Crystal, Theory, Interface energy [J/m²]
Au on a GaAs(100) substrate, r2SCAN, 0.573